Simulation summary

At the rev-vdW-DF2 level, SiHCl3 on Si-terminated tetragonal MoSi2(112) with 8.1 CO nm⁻² preadsorbed (slab area 1.24 × 10⁻¹⁴ cm² per cell) (remark: the surface itself rearranges; the layer rearranges into a lower form than its reference; an adsorbed state may be short-lived; the layer has a lower arrangement that the search missed; may include a further rebuilding of the surface) shows a d_max(Cl-Si) within the adsorbate of 2.06 Å and a Si–H bond distance in the adsorbate of 1.47 Å.